Computed values

monoclinic Hf3Mo4TiV6 (space group Cm, No. 8)
functional: HSE
remark: doubtful: the reference from which the result counts may be unsound
energy of mixing from Ti2V3Mo2 and Hf2V3Mo2 in the R-3m structure: 13.58 meV/atom